First-principles data

formula  system  method  remark  mean length of the Se atom's bonds to the host (in the top atomic layer (a site that bears an adatom)) [Å]
clean germanium (111) surface with a 2×2 array of adatoms  neutral Se atom on Ge's site, 1.66 nm² surface cell  r2SCAN+rVV10  includes a rearrangement of the surface  2.56